First-principles data

Formula  Symmetry  System  Theory  Remark  Result
Al(N(CH3)2)2(dmap) adsorbed on Al-terminated Ni2Al3(10-11)  -  dmap: 1-dimethylamino-2-propoxide  rev-vdW-DF2  this method missed its lab check  adsorbate binding energy (negative = attractive) -3.05 eV; energy of formation from Al(s), CH4(g), H2O(g), NH3(g) and H2(g) 3.27 eV
clean Cu2O(111) with adsorbed NF3  -  molecularly adsorbed at 0.81 per nm²  HSE06-D3//r2SCAN+rVV10  not checked against measurements; at best metastable, as a reacted form is lower in r2SCAN+rVV10  electronic adsorption energy ΔE_ads, exothermic negative -0.44 eV
W(100) without adsorbates  -  one impact of a neutral 25 eV He atom, at normal incidence, lateral offsets 1.81 Å and 1.89 Å from two W atoms at the top, surface at 0 K  r2SCAN molecular dynamics  the total energy wasn't well conserved; one trajectory, not a mean  maximum W recoil energy in the slab 1.87 eV
Si2N2O  Cmc2_1, no. 36  Si-site Mn (Mn_Si), charge +1, spin 1, about C1 symmetry, nucleus: Mn with 1 O at 1.68 Å and 3 N at 1.75 to 1.76 Å, part of the defect and with the most spin  HSE06 hybrid DFT  transition-metal guests' couplings missed their lab check; the orbital term is left out, and may be large  isotropic part of the manganese-55 hyperfine interaction -86.6 MHz; uniaxial hyperfine parameter b of manganese-55 (defined by A∥ = a + 2b) -27.3 MHz